Formula	System	Theory	Result
saddle point for the gas-phase TaClF4 + HCl → TaCl2F3 + HF protonolysis reaction	singlet path	ωB97X-D3(BJ)	interatomic distance R(Ta-F) of the cleaving bond 2.08 Å; Mayer bond order of the breaking Ta–F bond 0.55; interatomic distance R(H-Cl) of the cleaving bond 1.53 Å; Mayer bond order of the breaking H–Cl bond 0.53; length of the developing tantalum–chlorine bond 2.57 Å; MBO of the forming Ta–Cl bond 0.55
the transition state of the gas-phase ligand exchange TaHF4 + SiH4 → TaH2F3 + SiH3F	singlet path	ωB97X-D3(BJ)	interatomic distance R(Ta-F) of the cleaving bond 2.10 Å; Mayer bond order of the breaking Ta–F bond 0.46; interatomic distance R(Si-H) of the cleaving bond 1.72 Å; Mayer bond order of the breaking Si–H bond 0.41; length of the developing tantalum–hydrogen bond 1.87 Å; MBO of the forming Ta–H bond 0.53